| Compound | Space group | Theory | Calculated band-gap energy [eV] | measured |
|---|---|---|---|---|
| InSe | R-3m | GW (G0W0@r²SCAN) | 1.33 | InSe (phase not stated): band gap 1.26 eV |